Relaxed structures from a DFT study of Al(CH3)2 adsorbed on Al-terminated θ-CuAl2(001) precovered with 6.8 I per nm²

They can include metastable forms and reference structures, such as a clean host or a free molecule. Learned potentials proposed many of the starting structures, and made any amorphous part.

A slab (Al65C2Cu24H6I10), relaxed in rev-vdW-DF2 with the first 48 atoms held:
107
Lattice="12.0884 0 0 0 12.0884 0 0 0 27.5" pbc="T T F"
Al 3.979 0.957 6
Al 10.023 0.957 6
Al 0.957 2.065 6
Al 7.001 2.065 6
Al 5.088 3.979 6
Al 11.132 3.979 6
Al 2.065 5.088 6
Al 8.11 5.088 6
Al 3.979 7.001 6
Al 10.023 7.001 6
Al 0.957 8.11 6
Al 7.001 8.11 6
Al 5.088 10.023 6
Al 11.132 10.023 6
Al 2.065 11.132 6
Al 8.11 11.132 6
Cu 0 0 7.218
Cu 6.044 0 7.218
Cu 3.022 3.022 7.218
Cu 9.066 3.022 7.218
Cu 0 6.044 7.218
Cu 6.044 6.044 7.218
Cu 3.022 9.066 7.218
Cu 9.066 9.066 7.218
Al 2.065 0.957 8.435
Al 8.11 0.957 8.435
Al 5.088 2.065 8.435
Al 11.132 2.065 8.435
Al 0.957 3.979 8.435
Al 7.001 3.979 8.435
Al 3.979 5.088 8.435
Al 10.023 5.088 8.435
Al 2.065 7.001 8.435
Al 8.11 7.001 8.435
Al 5.088 8.11 8.435
Al 11.132 8.11 8.435
Al 0.957 10.023 8.435
Al 7.001 10.023 8.435
Al 3.979 11.132 8.435
Al 10.023 11.132 8.435
Cu 0 0 9.653
Cu 6.044 0 9.653
Cu 3.022 3.022 9.653
Cu 9.066 3.022 9.653
Cu 0 6.044 9.653
Cu 6.044 6.044 9.653
Cu 3.022 9.066 9.653
Cu 9.066 9.066 9.653
Al 8.155 5.135 10.692
Al 0.902 8.156 10.709
Al 8.175 11.217 10.73
Al 3.929 0.944 10.79
Al 0.937 2.072 10.804
Al 5.163 3.913 10.781
Al 11.113 3.98 10.832
Al 3.905 6.944 10.777
Al 2.04 11.121 10.834
Al 10.069 0.975 10.895
Al 2.039 5.086 10.892
Al 10.021 7.001 10.859
Al 6.995 8.133 10.857
Al 11.1 10.021 10.927
Al 5.096 10.062 10.878
Al 7.059 2.068 10.955
Cu 6.003 0.117 12.143
Cu 3.018 3.025 12.111
Cu 6.066 6.077 12.09
Cu 12.055 6.054 12.118
Cu 9.031 9.011 12.116
Cu 2.99 9.069 12.064
Cu 9.129 2.934 12.24
Cu 12.084 12.02 12.205
Al 0.766 3.818 13.039
Al 5.027 8.093 12.98
Al 4.11 4.976 13.104
Al 7.167 10.25 13.094
Al 3.884 11.163 13.123
Al 7.457 4.386 13.187
Al 11.126 8.25 13.242
Al 1.948 1.025 13.295
Al 10.082 5.122 13.3
Al 1.623 7.448 13.251
Al 9.973 11.087 13.292
Al 8.068 0.886 13.43
Al 8.067 7.058 13.416
Al 1.153 10.152 13.448
Al 4.652 1.765 13.491
Al 11.067 1.865 13.461
I 5.85 3.716 15.177
I 5.405 9.706 15.179
I 2.933 6.222 15.256
I 10.167 9.622 15.597
I 2.888 1.7 15.8
I 11.195 5.388 15.899
I 7.422 0.614 15.997
I 7.529 6.911 16.013
I 1.78 10.082 16.004
I 11.155 1.306 16.156
H 8.161 3.596 17.397
Al 10.717 3.47 17.735
H 1.136 3.484 18.345
C 8.839 3.57 18.262
H 8.553 2.707 18.885
C 0.193 3.515 18.912
H 8.667 4.486 18.85
H 0.194 4.433 19.522
H 0.189 2.658 19.603

A slab (Al65C2Cu24H6I10), relaxed in rev-vdW-DF2 with the first 48 atoms held:
107
Lattice="12.0884 0 0 0 12.0884 0 0 0 27.5" pbc="T T F"
Al 3.979 0.957 6
Al 10.023 0.957 6
Al 0.957 2.065 6
Al 7.001 2.065 6
Al 5.088 3.979 6
Al 11.132 3.979 6
Al 2.065 5.088 6
Al 8.11 5.088 6
Al 3.979 7.001 6
Al 10.023 7.001 6
Al 0.957 8.11 6
Al 7.001 8.11 6
Al 5.088 10.023 6
Al 11.132 10.023 6
Al 2.065 11.132 6
Al 8.11 11.132 6
Cu 0 0 7.218
Cu 6.044 0 7.218
Cu 3.022 3.022 7.218
Cu 9.066 3.022 7.218
Cu 0 6.044 7.218
Cu 6.044 6.044 7.218
Cu 3.022 9.066 7.218
Cu 9.066 9.066 7.218
Al 2.065 0.957 8.435
Al 8.11 0.957 8.435
Al 5.088 2.065 8.435
Al 11.132 2.065 8.435
Al 0.957 3.979 8.435
Al 7.001 3.979 8.435
Al 3.979 5.088 8.435
Al 10.023 5.088 8.435
Al 2.065 7.001 8.435
Al 8.11 7.001 8.435
Al 5.088 8.11 8.435
Al 11.132 8.11 8.435
Al 0.957 10.023 8.435
Al 7.001 10.023 8.435
Al 3.979 11.132 8.435
Al 10.023 11.132 8.435
Cu 0 0 9.653
Cu 6.044 0 9.653
Cu 3.022 3.022 9.653
Cu 9.066 3.022 9.653
Cu 0 6.044 9.653
Cu 6.044 6.044 9.653
Cu 3.022 9.066 9.653
Cu 9.066 9.066 9.653
Al 9.968 0.886 10.694
Al 2.094 5.11 10.733
Al 9.974 6.949 10.668
Al 3.984 0.964 10.796
Al 5.085 4.001 10.836
Al 2.084 11.136 10.808
Al 0.943 2.05 10.878
Al 7.006 2.111 10.869
Al 11.143 3.961 10.883
Al 8.096 5.096 10.859
Al 3.985 7.026 10.933
Al 0.949 8.095 10.896
Al 6.995 8.111 10.852
Al 5.101 10.034 10.915
Al 11.124 9.983 10.912
Al 8.083 11.133 10.859
Cu 6.059 0.094 12.104
Cu 3.045 3.058 12.058
Cu 9.079 3.111 12.116
Cu 0.005 5.976 12.114
Cu 6.059 6.048 12.167
Cu 2.998 9.133 12.192
Cu 9.018 9.14 12.151
Cu 0.055 11.963 12.163
Al 10.928 1.835 13.059
Al 10.658 7.696 13.147
Al 2.178 1.006 13.158
Al 8.126 1.023 13.247
Al 5.127 8.117 13.223
Al 4.946 2.006 13.324
Al 6.968 3.9 13.272
Al 6.977 10.081 13.255
Al 1.558 4.496 13.371
Al 10.013 5.064 13.404
Al 7.966 7.116 13.428
Al 2.022 7.18 13.418
Al 4.147 11.186 13.365
Al 10.019 11.166 13.352
Al 4.324 4.781 13.536
Al 1.431 10.456 13.659
I 0.585 2.428 15.065
I 0.043 8.213 15.231
I 7.824 2.352 15.578
I 5.857 10.912 15.597
I 3.902 7.685 15.652
I 4.131 2.019 15.974
I 10.446 4.961 16
I 7.768 7.639 15.95
I 9.995 11.193 15.956
I 1.921 11.08 16.19
Al 4.061 4.799 16.345
H 1.46 5.335 16.472
H 6.614 4.874 17.006
C 2.263 5.002 17.147
C 5.643 4.942 17.512
H 1.927 4.067 17.625
H 2.35 5.765 17.94
H 5.619 5.898 18.059
H 5.587 4.124 18.25

A slab (Al65C2Cu24H6I10), relaxed in rev-vdW-DF2 with the first 48 atoms held:
107
Lattice="12.0884 0 0 0 12.0884 0 0 0 27.5" pbc="T T F"
Al 3.979 0.957 6
Al 10.023 0.957 6
Al 0.957 2.065 6
Al 7.001 2.065 6
Al 5.088 3.979 6
Al 11.132 3.979 6
Al 2.065 5.088 6
Al 8.11 5.088 6
Al 3.979 7.001 6
Al 10.023 7.001 6
Al 0.957 8.11 6
Al 7.001 8.11 6
Al 5.088 10.023 6
Al 11.132 10.023 6
Al 2.065 11.132 6
Al 8.11 11.132 6
Cu 0 0 7.218
Cu 6.044 0 7.218
Cu 3.022 3.022 7.218
Cu 9.066 3.022 7.218
Cu 0 6.044 7.218
Cu 6.044 6.044 7.218
Cu 3.022 9.066 7.218
Cu 9.066 9.066 7.218
Al 2.065 0.957 8.435
Al 8.11 0.957 8.435
Al 5.088 2.065 8.435
Al 11.132 2.065 8.435
Al 0.957 3.979 8.435
Al 7.001 3.979 8.435
Al 3.979 5.088 8.435
Al 10.023 5.088 8.435
Al 2.065 7.001 8.435
Al 8.11 7.001 8.435
Al 5.088 8.11 8.435
Al 11.132 8.11 8.435
Al 0.957 10.023 8.435
Al 7.001 10.023 8.435
Al 3.979 11.132 8.435
Al 10.023 11.132 8.435
Cu 0 0 9.653
Cu 6.044 0 9.653
Cu 3.022 3.022 9.653
Cu 9.066 3.022 9.653
Cu 0 6.044 9.653
Cu 6.044 6.044 9.653
Cu 3.022 9.066 9.653
Cu 9.066 9.066 9.653
Al 8.149 5.131 10.688
Al 0.906 8.15 10.713
Al 8.18 11.217 10.731
Al 3.929 0.942 10.793
Al 0.932 2.077 10.8
Al 5.162 3.915 10.777
Al 3.903 6.942 10.775
Al 2.038 11.12 10.837
Al 10.075 0.981 10.89
Al 7.054 2.078 10.936
Al 11.109 3.991 10.854
Al 2.034 5.083 10.894
Al 10.022 6.992 10.869
Al 7.003 8.128 10.853
Al 11.107 10.009 10.936
Al 5.095 10.062 10.878
Cu 3.01 3.027 12.112
Cu 6.068 6.077 12.088
Cu 12.058 6.053 12.101
Cu 9.048 9.009 12.124
Cu 2.982 9.062 12.066
Cu 6.008 0.125 12.161
Cu 9.138 2.961 12.228
Cu 12.083 12.015 12.204
Al 5.036 8.102 12.969
Al 0.762 3.829 13.07
Al 4.106 4.983 13.085
Al 7.147 10.216 13.071
Al 3.877 11.164 13.117
Al 7.498 4.429 13.199
Al 8.142 0.852 13.315
Al 1.948 1.024 13.28
Al 1.619 7.435 13.261
Al 11.108 8.197 13.3
Al 10.011 11.053 13.332
Al 10.121 5.136 13.381
Al 8.053 7.081 13.424
Al 1.135 10.136 13.449
Al 4.66 1.793 13.473
Al 11.055 1.859 13.456
I 5.941 3.664 15.181
I 5.359 9.721 15.187
I 2.939 6.181 15.251
I 10.163 9.63 15.633
I 2.964 1.663 15.795
I 11.134 5.343 15.804
I 7.495 6.944 16.008
I 1.765 10.068 16.004
I 7.4 0.473 16.191
I 11.264 1.403 16.16
H 8.51 4.037 17.304
Al 9.159 1.585 17.866
C 8.637 3.435 18.215
H 7.681 3.449 18.767
H 9.388 3.944 18.841
H 9.841 11.35 18.771
C 9.603 0.239 19.217
H 10.473 0.557 19.814
H 8.76 0.097 19.912

A slab (Al65C2Cu24H6I10), relaxed in rev-vdW-DF2 with the first 48 atoms held:
107
Lattice="12.0884 0 0 0 12.0884 0 0 0 27.5" pbc="T T F"
Al 3.979 0.957 6
Al 10.023 0.957 6
Al 0.957 2.065 6
Al 7.001 2.065 6
Al 5.088 3.979 6
Al 11.132 3.979 6
Al 2.065 5.088 6
Al 8.11 5.088 6
Al 3.979 7.001 6
Al 10.023 7.001 6
Al 0.957 8.11 6
Al 7.001 8.11 6
Al 5.088 10.023 6
Al 11.132 10.023 6
Al 2.065 11.132 6
Al 8.11 11.132 6
Cu 0 0 7.218
Cu 6.044 0 7.218
Cu 3.022 3.022 7.218
Cu 9.066 3.022 7.218
Cu 0 6.044 7.218
Cu 6.044 6.044 7.218
Cu 3.022 9.066 7.218
Cu 9.066 9.066 7.218
Al 2.065 0.957 8.435
Al 8.11 0.957 8.435
Al 5.088 2.065 8.435
Al 11.132 2.065 8.435
Al 0.957 3.979 8.435
Al 7.001 3.979 8.435
Al 3.979 5.088 8.435
Al 10.023 5.088 8.435
Al 2.065 7.001 8.435
Al 8.11 7.001 8.435
Al 5.088 8.11 8.435
Al 11.132 8.11 8.435
Al 0.957 10.023 8.435
Al 7.001 10.023 8.435
Al 3.979 11.132 8.435
Al 10.023 11.132 8.435
Cu 0 0 9.653
Cu 6.044 0 9.653
Cu 3.022 3.022 9.653
Cu 9.066 3.022 9.653
Cu 0 6.044 9.653
Cu 6.044 6.044 9.653
Cu 3.022 9.066 9.653
Cu 9.066 9.066 9.653
Al 0.943 2.075 10.732
Al 5.155 9.955 10.689
Al 10.035 0.967 10.823
Al 5.109 3.96 10.82
Al 3.969 6.982 10.831
Al 11.136 10.011 10.777
Al 3.996 0.983 10.92
Al 6.997 2.083 10.874
Al 11.128 3.979 10.917
Al 2.072 5.072 10.905
Al 8.098 5.061 10.875
Al 9.994 6.987 10.907
Al 0.934 8.098 10.854
Al 7.028 8.093 10.854
Al 8.113 11.141 10.852
Al 2.101 11.155 10.852
Cu 6.059 0.044 12.113
Cu 12.08 0.002 12.064
Cu 6.042 6.084 12.149
Cu 3.015 9.032 12.081
Cu 9.066 9.108 12.115
Cu 3.014 3.003 12.158
Cu 9.07 2.974 12.181
Cu 12.084 6.045 12.183
Al 0.915 9.979 13.139
Al 4.229 10.878 13.102
Al 8.196 0.738 13.245
Al 4.039 5.075 13.19
Al 9.977 5.054 13.24
Al 6.949 9.967 13.205
Al 8.103 7.002 13.265
Al 2.043 7.074 13.273
Al 1.417 1.521 13.38
Al 5.131 2.116 13.35
Al 7.071 4.088 13.383
Al 4.979 8.036 13.392
Al 11.019 8.057 13.415
Al 10.3 10.911 13.412
Al 10.753 1.639 13.57
Al 1.113 4.233 13.602
I 2.438 11.535 15.036
I 7.404 11.197 15.54
I 9.249 7.827 15.614
I 1.104 7.953 15.648
I 11.145 4.59 15.69
I 2.972 4.748 15.661
I 4.934 1.715 15.94
I 7.242 4.682 15.897
I 4.966 8.125 15.988
I 11.061 10.997 16.093
Al 11.022 1.697 16.386
H 1.545 2.124 16.623
H 8.429 1.863 16.816
C 0.689 1.906 17.278
C 9.349 1.857 17.416
H 0.936 0.995 17.849
H 0.615 2.74 17.997
H 9.365 2.791 18.002
H 9.29 1.01 18.121
